{"compound": "Nb2Ru3Ga", "space_group": "P4/mmm", "method": "r2SCAN meta-GGA", "average Bader volume of Nb [Å3]": 12.7, "average Bader volume of Ru [Å3]": 17.6, "average Bader volume of Ga [Å3]": 11.9}
{"compound": "triclinic C10H16O5", "space_group": "P-1", "method": "r2SCAN+rVV10", "average Bader volume of C [Å3]": 7.2, "average Bader volume of H [Å3]": 6.0, "average Bader volume of O [Å3]": 16.0}
{"compound": "rhombohedral CsAuF6", "space_group": "R-3", "method": "r2SCAN meta-GGA", "average Bader volume of Cs [Å3]": 35.0, "average Bader volume of Au [Å3]": 11.3, "average Bader volume of F [Å3]": 16.0}
{"compound": "Tl2SnGeBr6", "space_group": "P21/c", "method": "r2SCAN+rVV10", "average Bader volume of Tl [Å3]": 31.4, "average Bader volume of Sn [Å3]": 22.6, "average Bader volume of Ge [Å3]": 17.4, "average Bader volume of Br [Å3]": 36.4}
{"compound": "tetragonal CuMg2F6", "space_group": "P4_2/mnm", "method": "r2SCAN+U", "average Bader volume of Cu [Å3]": 8.8, "average Bader volume of Mg [Å3]": 4.5, "average Bader volume of F [Å3]": 13.5}
{"compound": "C5H7BrO2Pd", "space_group": "P-1", "method": "r2SCAN+rVV10", "average Bader volume of Pd [Å3]": 20.3, "average Bader volume of H [Å3]": 5.9, "average Bader volume of C [Å3]": 9.0, "average Bader volume of O [Å3]": 15.9, "average Bader volume of Br [Å3]": 33.2}
{"compound": "rhombohedral C6PF15", "space_group": "R-3", "method": "r2SCAN+rVV10", "average Bader volume of C [Å3]": 4.1, "average Bader volume of P [Å3]": 18.5, "average Bader volume of F [Å3]": 14.5}
{"compound": "tetragonal MgFeRh2C", "space_group": "P4/mmm", "method": "r2SCAN meta-GGA", "average Bader volume of Mg [Å3]": 5.5, "average Bader volume of Fe [Å3]": 12.4, "average Bader volume of Rh [Å3]": 18.9, "average Bader volume of C [Å3]": 7.9}
{"compound": "monoclinic Cs2NaTiF6", "space_group": "C2/m", "method": "r2SCAN+U", "average Bader volume of Cs [Å3]": 33.1, "average Bader volume of Na [Å3]": 8.0, "average Bader volume of Ti [Å3]": 7.9, "average Bader volume of F [Å3]": 15.5}
{"compound": "orthorhombic CrNi2Ru", "space_group": "Pmmn", "method": "r2SCAN meta-GGA", "average Bader volume of Cr [Å3]": 9.6, "average Bader volume of Ni [Å3]": 11.2, "average Bader volume of Ru [Å3]": 15.1}
{"compound": "triclinic C8H10N4O4S", "space_group": "P-1", "method": "r2SCAN+rVV10", "average Bader volume of C [Å3]": 9.0, "average Bader volume of H [Å3]": 3.6, "average Bader volume of O [Å3]": 16.7, "average Bader volume of N [Å3]": 11.7, "average Bader volume of S [Å3]": 30.4}
{"compound": "ZnGaSnSb3", "space_group": "Imm2", "method": "r2SCAN+rVV10", "average Bader volume of Zn [Å3]": 18.7, "average Bader volume of Ga [Å3]": 21.2, "average Bader volume of Sn [Å3]": 30.3, "average Bader volume of Sb [Å3]": 37.2}
{"compound": "tetragonal TiFeGe", "space_group": "I4/mmm", "method": "r2SCAN meta-GGA", "average Bader volume of Ti [Å3]": 10.8, "average Bader volume of Fe [Å3]": 12.5, "average Bader volume of Ge [Å3]": 20.2}
{"compound": "monoclinic Na2Sn(C2O4)2", "space_group": "C2/c", "method": "r2SCAN meta-GGA", "average Bader volume of Na [Å3]": 8.8, "average Bader volume of Sn [Å3]": 23.8, "average Bader volume of C [Å3]": 4.7, "average Bader volume of O [Å3]": 16.0}
{"compound": "V2CoRhGe2", "space_group": "Pm", "method": "r2SCAN meta-GGA", "average Bader volume of V [Å3]": 10.5, "average Bader volume of Co [Å3]": 14.1, "average Bader volume of Rh [Å3]": 19.3, "average Bader volume of Ge [Å3]": 17.1}
{"compound": "rhombohedral Na8AmSi6O18", "space_group": "R-3m", "method": "r2SCAN meta-GGA", "average Bader volume of Na [Å3]": 8.5, "average Bader volume of Am [Å3]": 15.8, "average Bader volume of Si [Å3]": 2.8, "average Bader volume of O [Å3]": 17.4}
{"compound": "Sc4Fe7Ge6", "space_group": "Im-3m", "method": "r2SCAN meta-GGA", "average Bader volume of Sc [Å3]": 10.5, "average Bader volume of Fe [Å3]": 13.9, "average Bader volume of Ge [Å3]": 18.7}
{"compound": "monoclinic TlAgBaI4", "space_group": "P2_1/m", "method": "r2SCAN+rVV10", "average Bader volume of Tl [Å3]": 33.3, "average Bader volume of Ag [Å3]": 23.8, "average Bader volume of Ba [Å3]": 29.3, "average Bader volume of I [Å3]": 48.0}
{"compound": "hexagonal Nd3MnAlS7", "space_group": "P6_3", "method": "r2SCAN meta-GGA", "average Bader volume of Nd [Å3]": 18.9, "average Bader volume of Mn [Å3]": 10.9, "average Bader volume of Al [Å3]": 4.9, "average Bader volume of S [Å3]": 27.7}
{"compound": "CaYRh2Ga", "space_group": "Imm2", "method": "r2SCAN meta-GGA", "average Bader volume of Ca [Å3]": 13.3, "average Bader volume of Y [Å3]": 16.4, "average Bader volume of Rh [Å3]": 25.9, "average Bader volume of Ga [Å3]": 18.8}
{"compound": "tetragonal NaLi2Cl3", "space_group": "I4/mmm", "method": "r2SCAN meta-GGA", "average Bader volume of Na [Å3]": 8.2, "average Bader volume of Li [Å3]": 3.9, "average Bader volume of Cl [Å3]": 32.1}
{"compound": "tetragonal Cs4PaO5", "space_group": "I4", "method": "r2SCAN+rVV10", "average Bader volume of Cs [Å3]": 33.6, "average Bader volume of Pa [Å3]": 17.9, "average Bader volume of O [Å3]": 17.2}
{"compound": "Ba2Mg3", "space_group": "Fdd2", "method": "r2SCAN meta-GGA", "average Bader volume of Ba [Å3]": 37.5, "average Bader volume of Mg [Å3]": 40.9}
{"compound": "tetragonal PbPdF4", "space_group": "I4/mcm", "method": "r2SCAN meta-GGA", "average Bader volume of Pb [Å3]": 20.4, "average Bader volume of Pd [Å3]": 17.6, "average Bader volume of F [Å3]": 13.8}
{"compound": "tetragonal Ba2Pt4AgGa3", "space_group": "P-4m2", "method": "r2SCAN meta-GGA", "average Bader volume of Ba [Å3]": 23.9, "average Bader volume of Pt [Å3]": 25.2, "average Bader volume of Ag [Å3]": 19.1, "average Bader volume of Ga [Å3]": 15.1}
{"compound": "Ca2IrZn", "space_group": "Amm2", "method": "r2SCAN meta-GGA", "average Bader volume of Ca [Å3]": 15.3, "average Bader volume of Ir [Å3]": 38.1, "average Bader volume of Zn [Å3]": 26.6}
{"compound": "rhombohedral Ca6MgNi", "space_group": "R-3m", "method": "r2SCAN meta-GGA", "average Bader volume of Ca [Å3]": 26.8, "average Bader volume of Mg [Å3]": 77.5, "average Bader volume of Ni [Å3]": 55.8}
{"compound": "monoclinic TlHP2O7", "space_group": "P2_1/c", "method": "r2SCAN meta-GGA", "average Bader volume of Tl [Å3]": 15.3, "average Bader volume of H [Å3]": 1.7, "average Bader volume of P [Å3]": 2.9, "average Bader volume of O [Å3]": 16.5}
{"compound": "orthorhombic Mn2Pd8Si", "space_group": "Immm", "method": "r2SCAN meta-GGA", "average Bader volume of Mn [Å3]": 11.0, "average Bader volume of Pd [Å3]": 16.8, "average Bader volume of Si [Å3]": 9.2}
{"compound": "luzonite Ga3AlAs4", "method": "r2SCAN meta-GGA", "average Bader volume of Ga [Å3]": 16.6, "average Bader volume of Al [Å3]": 7.4, "average Bader volume of As [Å3]": 31.3}
{"compound": "tetragonal Au2NbGa", "space_group": "P4/mmm", "method": "r2SCAN meta-GGA", "average Bader volume of Au [Å3]": 20.2, "average Bader volume of Nb [Å3]": 14.4, "average Bader volume of Ga [Å3]": 13.6}
{"compound": "rhombohedral Cs2NpIr3O12", "space_group": "R-3m", "method": "r2SCAN meta-GGA", "average Bader volume of Cs [Å3]": 35.2, "average Bader volume of Np [Å3]": 14.0, "average Bader volume of Ir [Å3]": 10.9, "average Bader volume of O [Å3]": 13.3}